When the first transition state in the aqueous cleavage of the B-O bond of B(OH)2-OSi(OH)3 (a cluster model of borosilicate glass) by HF (6 further explicit waters, etchant at 1 mol/L, associative path; at this point: B-F forms and H transfer) is calculated with B3LYP-D4/C-PCM, the d(B–O) for the bond to the leaving group is 1.413 angstrom, the imaginary frequency magnitude is 249 cm-1, the length of the forming B–F bond is 1.934 angstrom and the bond angle between the attacking and departing groups is 99 deg.

We ran ωB97X-V on the reactant complex of the gas-phase ligand exchange MoO2(acac)2 + BCl3 → MoO2(acac)Cl + BCl2OC(CH3)(CHC(CH3)(O)) (singlet; acac: acetylacetonate) and found that its B-O bond distance (bond that forms during the reaction) is 3.31 angstrom and its Mayer bond order of the new B–O bond made by the reaction is 0.00.